Simulation summary

- C (Fd-3m), Mn on C's site, charge 0, spin 1/2, about D2d symmetry, nucleus: C with 4 C at 1.54 to 1.55 Å, 2.96 Å from the atom with the most spin, mean of 4 alike: HSE06 hybrid DFT isotropic ¹³C hyperfine coupling constant -1.05 MHz, anisotropic ¹³C HFC A_aniso (A∥ = A_iso + 2A_aniso) 0.90 MHz, Voronoi spin population of the atom -0.001 electrons, p-orbital spin population in the atom's PAW sphere -0.001 electrons
- 4H-silicon carbide (P63mc, hexagonal), S on the Si site (SSi), 4H polytype, charge -1, spin 1/2, on the quasi-cubic site of Si, about Cs symmetry, nucleus: C with 4 Si at 1.88 to 1.92 Å, 3.14 Å from the atom with the most spin: HSE06 hybrid DFT isotropic ¹³C hyperfine coupling constant 42.2 MHz, anisotropic ¹³C HFC A_aniso (A∥ = A_iso + 2A_aniso) 0.89 MHz, Voronoi spin population of the atom 0.012 electrons, s contribution to the site's PAW-sphere spin magnetisation 0.006 electrons, p-orbital spin population in the atom's PAW sphere 0.004 electrons